First-principles data

r²SCAN+rVV10 gives monolayer-H-terminated 4H-SiC(0001̄), one H per surface C atom, after adsorbing 4.1 HF per nm² (simulation cell with a 0.98 nm² cross-section parallel to the surface) (remark: a rebuilt layer, which a real surface needn't reach; from a provisional projection; on the hexagonally stacked one of this polytype's two terraces) a mean ICOHP of the intact back bonds to Si before the modification (surface C bonded to 1 H of the added atoms) of -7.23 eV and a mean ICOHP of the intact back bonds to Si after the modification (surface C bonded to 1 H of the added atoms) of -7.39 eV.